Computed values

Calculations on a two-dimensional crystal of InGaS₂ with HSE06 (remark: doubtful) yield an ionization energy of 7.12 eV.